Computed values

[r2SCAN+U shifted to the HSE06 gap] Co2PaOsO8 (space group Cmmm): calculated onset energy in excess of the band gap Eg = 0.28 eV, direct absorption onset at α = 10 μm⁻¹ = 1.74 eV, absorption coefficient at 589 nm from direct transitions = 24 per μm, ideal solar cell efficiency η (thickness L = 0.5 μm, direct absorption) = 24.8 %
[DFT-r2SCAN] Ce3ON2 (space group Immm): Fermi-level DOS projected onto Ce 5d orbitals (per eV per Ce atom) = 0.27, Fermi-level DOS projected onto Ce 4f orbitals (per eV per Ce atom) = 0.61, Fermi-level DOS projected onto O 2p orbitals (per eV per O atom) = 0.014, Fermi-level DOS projected onto N 2p orbitals (per eV per N atom) = 0.024